DFT results

At the r²SCAN + T-matrix and Boltzmann transport level, a molybdenum interstitial defect (Mo<sub>i</sub>) in zincblende boron arsenide (1 × 10²⁰ neutral defects per cubic centimeter) (remark: this method missed its lab check) shows a mean phonon-defect scattering rate at 1.5 THz (force-constant perturbation only) of 2.0 ns⁻¹, a mean phonon-defect scattering rate at 2 THz (force-constant perturbation only) of 9.5 ns⁻¹, a mean phonon-defect scattering rate at 3 THz (force-constant perturbation only) of 270 ns⁻¹, a mean phonon-defect scattering rate at 4 THz (force-constant perturbation only) of 120 ns⁻¹, a mean phonon-defect scattering rate at 6 THz (force-constant perturbation only) of 130 ns⁻¹ and a mean phonon-defect scattering rate at 8 THz (force-constant perturbation only) of 140 ns⁻¹.